DFT results

ZnFeCr4O8 (space group F222) by r2SCAN+U → E_form -2.21 eV per atom
Y7ThN8 (space group Fm-3m) by DFT-r2SCAN → E_form -1.94 eV per atom